Calculated properties

Crystal, System, Theory, Remark, Result
amorphous InGaZnO_x (In/Ga/Zn molar ratio 1/2/1), "Ga atom (bonded to 4 O; to 5 O without the defect; 2.10 Å from the defect) at an O vacancy (charge +2; the missing O was bonded to 2 Ga and 2 Zn; nearest metals Ga at 2.1 Å, Zn at 2.2 Å, Zn at 2.5 Å, Ga at 2.6 Å and Ga at 3.4 Å)", DFT (r2SCAN), such values missed their lab check; a learned potential made the glass, quadrupole coupling C_Q of ⁷¹Ga 22.0 MHz; field-gradient asymmetry η 0.42
reaction Ni(tmeda)Cl* → NiCl* + tmeda* on Al-terminated Ni2Al3(10-11), tmeda: tetramethylethylenediamine, r2SCAN+rVV10//rev-vdW-DF2, this method puts whole depositions too far uphill, reaction energy (each species adsorbed separately) 0.30 eV
cubic diamond (carbon), "As–C defect pair (As_C–Cᵢ), charge 0, spin 1/2, about Cs symmetry, nucleus: C with 4 C at 1.38 to 1.55 Å, 1.38 Å from the atom with the most spin", hybrid DFT (HSE06), its atoms moved far from the named sites, principal ¹³C hyperfine value (smallest in size) -21.9 MHz; principal ¹³C hyperfine value (middle in size) -23.4 MHz; principal ¹³C hyperfine value (largest in size) -28.0 MHz; core-polarization part of the isotropic ¹³C hyperfine coupling 2.81 MHz
isolated Hf adatom at the B-type step (triangular microfacet) on Ti(0001), -, RPBE, "the adatom is metastable, as it's lower once it enters or rearranges the surface", energy at the step's foot relative to the terrace -0.913 eV
monoclinic hafnium oxide, "Ba–Ti defect pair (Ba_Hf–Ti_Hf), charge state -3, total spin 1/2, approximate point group C1", DD-PBE0 on HSE06 geometries, -, net spin on all the Ba atoms 0.00 electrons; net spin on all the Hf atoms 0.02 electrons; net spin on all the O atoms 0.08 electrons; net spin on all the Ti atoms 0.90 electrons
[MoO₂Cl₂(OH)(H₂O)]⁻/[MoOCl₂(OH)₃]²⁻ redox couple in water, -, r2SCAN-D4/SMD//B3LYP-D4 with no outer waters and a literature proton hydration energy, the same calculation in ωB97M-V/SMD missed its lab check; the method's mean absolute error on like measurements is 0.26 V, standard reduction potential vs SHE -0.71 V
a-Ga₂O₃, "O atom (neighbours Ga at 1.80 Å (which has 4 O), Ga at 1.84 Å (4 O), Ga at 2.10 Å (5 O); 2.5 Å from the defect) at an O vacancy (charge 0; the missing O was bonded to 4 Ga; nearest metals Ga at 1.2 Å, Ga at 1.7 Å, Ga at 2.2 Å, Ga at 2.5 Å and Ga at 3.5 Å)", DFT (r2SCAN), such values missed their lab check; a learned potential made the glass, quadrupole coupling C_Q of ¹⁷O -5.75 MHz; field-gradient asymmetry η 0.82
V_O with added N near the a-HfO₂/a-SiO₂ interface, 0.8 Å from interface 1 on the amorphous SiO₂ side, HISS, one site in one model; not checked against measurements, binding energy (positive if bound) relative to a free N atom (charge +1 before and after) 3.97 eV; binding energy (positive if bound) relative to a free N atom (charge 0 before and after) 5.04 eV; binding energy (positive if bound) relative to a free N atom (Fermi level at mid-gap of amorphous HfO2) 5.89 eV; binding energy (positive if bound) relative to a free N atom (Fermi level at the CBM of amorphous HfO2) 9.07 eV